compound; space group; system; functional; remark; Eb to the dislocation (Eb > 0 attractive), EF − E_VBM = 0.16 eV [eV]; Eb to the dislocation (Eb > 0 attractive), EF − E_VBM = 0.42 eV [eV]
Si (elemental silicon); Fd-3m, no. 227; Fe substituting for Si at the interstitial-type Frank partial, Burgers vector 1/3⟨111⟩, line along ⟨110⟩, fault plane (111), core structure: 5/7 ring, with every atom fourfold, one defect per 15.4 Å of line; r²SCAN; this method missed its lab check; 1.86; 1.78